Calculated properties

Compound  Space group  Theory  Result
Pu$_{2}$NSCl$_{2}$  #26  r²SCAN+rVV10  minimum Pu–N interatomic distance 2.26 Å; minimum Pu–S interatomic distance 2.69 Å; minimum Pu–Cl interatomic distance 2.70 Å
Ba$_{2}$MnSi$_{2}$O$_{7}$Cl  #100  r²SCAN+U  minimum Si–O interatomic distance 1.59 Å; minimum Mn–O interatomic distance 1.90 Å; minimum Mn–Cl interatomic distance 2.55 Å; minimum Ba–O interatomic distance 2.71 Å
Ca$_{2}$Cu$_{17}$  #166  r²SCAN  d$_{NN}$(Cu–Cu) 2.39 Å; minimum Ca–Cu interatomic distance 3.02 Å
MgBr$_{6}$  #2  r²SCAN+rVV10  d$_{NN}$(Br–Br) 2.39 Å; minimum Mg–Br interatomic distance 2.63 Å
KYbPS$_{4}$  #62  r²SCAN+rVV10  minimum P–S interatomic distance 2.04 Å; minimum Yb–S interatomic distance 2.81 Å; minimum K–S interatomic distance 3.18 Å
ordered Mg$_{1.5}$Zn$_{4.5}$Al  #71  r²SCAN  d$_{NN}$(Zn–Zn) 2.46 Å; minimum Zn–Al interatomic distance 2.59 Å; minimum Mg–Zn interatomic distance 2.86 Å
Fe5Co  P-1  r²SCAN  minimum Fe–Co interatomic distance 2.45 Å; d$_{NN}$(Fe–Fe) 2.45 Å
Ba3Mg  P4/mmm  r²SCAN  minimum Ba–Mg interatomic distance 3.77 Å; d$_{NN}$(Ba–Ba) 4.19 Å
ordered Ta$_{3}$W$_{1.5}$Mo$_{0.5}$  #11  r²SCAN  minimum Ta–Mo interatomic distance 2.77 Å; minimum Ta–W interatomic distance 2.77 Å; d$_{NN}$(Ta–Ta) 2.81 Å
Y2ZnAl3  Fmmm  r²SCAN  minimum Zn–Al interatomic distance 2.55 Å; minimum Y–Al interatomic distance 3.14 Å
TiTa3Mo2  P4/mmm  r²SCAN  minimum Ta–Mo interatomic distance 2.74 Å; minimum Ti–Ta interatomic distance 2.87 Å
Ca4Th3PuN8  R-3m  r²SCAN  minimum Pu–N interatomic distance 2.42 Å; minimum Th–N interatomic distance 2.46 Å; minimum Ca–N interatomic distance 2.62 Å
TiTaNi6  P-6m2  r²SCAN  d$_{NN}$(Ni–Ni) 2.46 Å; minimum Ta–Ni interatomic distance 2.54 Å; minimum Ti–Ni interatomic distance 2.54 Å
Ba2PaOsO8  P-1  r²SCAN  minimum Os–O interatomic distance 1.81 Å; minimum Pa–O interatomic distance 1.97 Å; minimum Ba–O interatomic distance 2.62 Å
Fe2O(BO3)  Pc  r²SCAN+U  minimum B–O interatomic distance 1.36 Å; minimum Fe–O interatomic distance 1.90 Å
Na2PrDyO4  I-4m2  r²SCAN  minimum Dy–O interatomic distance 2.26 Å; minimum Na–O interatomic distance 2.35 Å; minimum Pr–O interatomic distance 2.38 Å